Calculated properties

InTe [P63/mmc]; r2SCAN+rVV10; lowest zone-centre optic mode frequency (negative when imaginary) 15.50 1/cm
β-Ti3Au [Pm-3n], -0.8% biaxial strain in the (001) plane; r2SCAN; lowest zone-centre optic mode frequency (negative when imaginary) 105.8 1/cm
LaSc [P4/mmm, no. 123], under biaxial strain of +2% in the (001) plane; optB88-vdW; lowest zone-centre optic mode frequency (negative when imaginary) 150.3 1/cm
GdMnInO4 [I4mm, no. 107]; PET-OMat-S (machine-learned potential); lowest zone-centre optic mode frequency (negative when imaginary) 45.15 1/cm
Al5P4Sb [Imm2]; GFN1-xTB (tight binding); lowest zone-centre optic mode frequency (negative when imaginary) 39.85 1/cm
CdPbPSb [R3m, no. 160]; PET-OMAD-S (machine-learned potential); lowest zone-centre optic mode frequency (negative when imaginary) 23.77 1/cm
Zr2PtCu [P4/mmm, no. 123]; EAM (force field); lowest zone-centre optic mode frequency (negative when imaginary) 107.5 1/cm
rhombohedral chromic chloride; r2SCAN+rVV10; lowest zone-centre optic mode frequency (negative when imaginary) 118.6 1/cm